Computed values

With r2SCAN+rVV10, we obtain for AlRhS3 [R3c] a ΔE_f of -0.92 eV/atom.